LDA (VWN) run on TiNb2TaC4 in Pmmm finished: calculated band gap = 0.00 eV